Simulation summary

Calculations on orthorhombic Ga2AlMo3Sb3 in Fmm2 (-2.4% (100) biaxial strain) with PBEsol yield a density of states within about 0.2 eV of the Fermi level of 0.132 states/eV per atom, an energy relative to the unstrained cell of 24.84 meV/atom and a mean in-plane stress, positive in tension of -10.47 GPa. Calculations on AlB2-type YB2 in P6/mmm with r²SCAN yield a density of states within about 0.4 eV of the Fermi level of 0.296 states/eV per atom, a Drude plasma energy (mean over directions) of 5.212 eV, a Drude plasma energy (in the basal plane) of 5.402 eV, a Drude plasma energy (along c) of 4.807 eV, a resistivity times mean free path, ρλ (mean over directions) of 12.23 10⁻¹⁶ Ω m² and a resistivity times mean free path, ρλ (in the basal plane) of 11.19 10⁻¹⁶ Ω m². Calculations on Ba3As6N8O6 in P-3 with PBEsol yield an energy of formation of -0.9 eV per atom. Calculations on LiTiPtAl in F-43m with PET-OMat-S (machine-learned potential) (remark: without LO-TO splitting) yield a top optical phonon of 424 cm⁻¹. With MS0, we obtain for SnSi3 in P-4m2 (at 2 GPa) a volume of 23 Å³ per atom. Calculations on tetragonal PdBaSi3 in I4mm with r²SCAN yield a resistivity from phonons at 300 K (in the basal plane) of 21.13 μΩ cm, a resistivity from phonons at 300 K (along c) of 49.54 μΩ cm, an electron-phonon coupling constant λ of 0.598 and an electrons' mean free path at 300 K of 6.340 nm. Calculations on tetragonal SnInPd2 in P4/mmm (cell parameters taken from Pd2InAl) with PBEsol (remark: doubtful) yield a mean Fermi velocity of 8.021 10⁵ m/s and a Drude plasma energy (along c) of 6.896 eV. With HSE06, we obtain for tetragonal ZnRhHf4 in P4/mmm (+1% (001) biaxial strain) a volume of 19 Å³ per atom. Calculations on Ga5Sb3Te3 in Pmm2 (on the lattice of Al5Sb3Te3) with HSE06 yield a computed band gap of 0.7 eV. With PBEsol, we obtain for trigonal Nb2C in P-3m1 (+2.4% biaxial strain in (10-10), no Poisson relaxation) a computed band gap of 0.0 eV. When unstrained NbC0.5 (alloy, orthorhombic) is measured, the band gap is 0 eV (a metal, no gap). With PBEsol, we obtain for rhombohedral Pb7S2Se2Te3 in R-3m a hole mass (harmonic mean over directions) of 0.113 m_e, a shear modulus (Hill average) of 29.04 GPa, a Young's modulus (Hill average) of 73.25 GPa, an elastic constant C11 of 88.41 GPa and an elastic constant C12 of 26.25 GPa. Calculations on cubic ScY3S4 in Pm-3m with r²SCAN (remark: doubtful: it includes the strain energy of another functional's geometry) yield an energy of formation of -2.2 eV per atom. Calculations on In5NAs3Sb in R3m with r²SCAN+SOC yield a density of states within about 0.2 eV of the Fermi level of 0.074 states/eV per atom. With LDA, we obtain for black P in Cmce a lowest optical phonon at the zone centre (negative if imaginary) of 107.0 cm⁻¹. With MACE-MPA-0 (machine-learned potential), we obtain for orthorhombic K3Cs2ClI4 in Immm a volume of 49 Å³ per atom. Calculations on rhombohedral Cd5S4Se in R3m (P = 2 GPa) with PET-OMat-S (machine-learned potential) yield a lowest optical phonon at the zone centre (negative if imaginary) of 25.83 cm⁻¹. With PET-OMat-S (machine-learned potential), we obtain for wurtzite GaP (-0.75% (10-10) biaxial strain) an energy relative to the unstrained cell of 1.210 meV/atom and a mean in-plane stress, positive in tension of -1.253 GPa. With PBEsol, we obtain for orthorhombic ZnPtBa2 in Amm2 (cell parameters taken from Sr2PtZn) a resistivity at 300 K of 53 μΩ cm. With PBEsol, we obtain for cubic InPdHfMg in F-43m a Drude plasma energy (mean over directions) of 4.947 eV, a resistivity times mean free path, ρλ (mean over directions) of 13.66 10⁻¹⁶ Ω m² and a Poisson's ratio (Hill average) of 0.375. With r²SCAN+D3(BJ), we obtain for tetragonal Bi2OS2 in P4/nmm (-1.5% (110) biaxial strain) an energy relative to the unstrained cell of 5.291 meV/atom and a mean in-plane stress, positive in tension of -2.708 GPa. Calculations on orthorhombic ZnHg3CdS5 in Imm2 (P = 2 GPa) with r²SCAN yield a lowest optical phonon at the zone centre (negative if imaginary) of 10.34 cm⁻¹. Calculations on cubic GaOsMoLi in F-43m (cell parameters taken from LiMoOsAl) with HSE06 yield a lowest optical phonon at the zone centre (negative if imaginary) of 172.6 cm⁻¹. Calculations on orthorhombic In2CaO4 in Cmcm (+1.5% (100) biaxial strain) with r²SCAN yield a volume of 13 Å³ per atom. With LAK, we obtain for Ti3PbB in Pm-3m a volume of 17 Å³ per atom. Calculations on monoclinic Al2Cs2P2S in C2/m (+2% (001) biaxial strain) with TASK yield a computed band gap of 2.9 eV. With r²SCAN+rVV10, we obtain for cubic CoFeWSi in F-43m (cell parameters taken from NbFeCoSi) a net moment of 0.7 μB per atom. With r²SCAN, we obtain for monoclinic Ca2BaI2Br4 in C2 a static permittivity of 8. Calculations on MgSn2Se3 in P-3m1 with HSE06 (remark: doubtful: it includes the strain energy of another functional's geometry) yield an energy of formation of -0.7 eV per atom. Calculations on Ta2ZnGa3 in R-3m with PET-MAD-S 1.6 (machine-learned potential) yield a lowest optical phonon at the zone centre (negative if imaginary) of 57.65 cm⁻¹. Calculations on orthorhombic GaAl3W4Zr4 in Amm2 with PET-OMAD-S (machine-learned potential) yield an energy of formation of -0.2 eV per atom. With r²SCAN, we obtain for tetragonal PdRb2F5 in P4/mmm (+2.4% biaxial strain in (100), no Poisson relaxation) a mean distance to the nearest neighbour of 2.257 Å, a shortest distance from Rb to its first shell of neighbours of 3.024 Å and a longest distance from Rb to its first shell of neighbours of 3.096 Å. Calculations on Cd3HgSb4As4 in R3m (+4.5% biaxial strain in the (0001) plane, other dimensions held) with AM05 yield a computed band gap of 0.0 eV.